Calculated properties

Q: What does HSE06 hybrid DFT give for LaY<sub>2</sub>Cu (P4mm, No. 99) (remark: without LO-TO splitting)?
A: The highest phonon wavenumber at q = 0 (without LO–TO splitting) is 133 cm^-1.

Q: What does HSE06+D3(BJ) give for SrBi<sub>2</sub>O<sub>4</sub> (C2/m, No. 12)?
A: The calculated minimum direct energy gap is 3.820 eV.

Task: estimate the rVV10 result for MoPt<sub>2</sub>Se<sub>4</sub>Te<sub>2</sub> (P-3m1, No. 164).
Answer: bulk modulus B<sub>0</sub> 55 GPa

Task: estimate the revTPSS result for LaAu<sub>4</sub>Pd (F-43m, No. 216).
Answer: formation energy -0.47 eV/atom

Task: estimate the AM05 result for ordered Ta<sub>0.25</sub>Nb<sub>0.75</sub>As<sub>0.25</sub>P<sub>0.75</sub> (Cm, No. 8) (remark: doubtful: it includes the strain energy of another functional's geometry).
Answer: formation energy -0.97 eV/atom

Q: What does DFT (PBEsol) give for Na<sub>2</sub>TlInBr<sub>4</sub> (P2/m, No. 10)?
A: The calculated minimum direct energy gap is 2.395 eV.

Task: estimate the r²SCAN+D3(BJ)-ATM result for InAlWO6 (No. 163) (+3% biaxial strain in the (0001) plane).
Answer: static k value 26.0

Task: estimate the HSE06 hybrid DFT result for ordered Cd<sub>0.25</sub>Hg<sub>0.25</sub>Zn<sub>0.5</sub>Se (Cm, No. 8) (uniaxial strain ∥ [100]: +2%).
Answer: mean atomic volume 26.3 Å^3/atom

Q: What does DFT (PBEsol) give for BaAuSn (P-6m2, No. 187) (remark: doubtful: it relaxed to a cell whose proportions differ from the given one's by over 8%)?
A: The near-Fermi-level density of states (DOS, window half-width ≈ 0.2 eV) is 0.514 states/eV per atom, the mean Fermi speed is 4.805 10⁵ m/s, the Hill-averaged shear modulus G<sub>H</sub> is 19.06 GPa, the Hill-averaged Young's modulus is 49.62 GPa, the c<sub>11</sub> is 99.40 GPa and the c<sub>12</sub> is 46.57 GPa.

Task: estimate the PET-OMat-S (machine-learned potential) result for VPt3Zn2 (P4/mmm).
Answer: lowest optical phonon frequency at Γ (imaginary shown as negative) 52.56 cm^-1

Task: estimate the r²SCAN+D3(BJ)-ATM result for Y3PdAg2 (P4/mmm).
Answer: near-Fermi-level density of states (DOS, window half-width ≈ 0.2 eV) 0.667 states/eV per atom

Q: What does optPBE-vdW give for ZrV<sub>2</sub>O<sub>4</sub> (Imma, No. 74)?
A: The net magnetization is 0.00 μB/atom.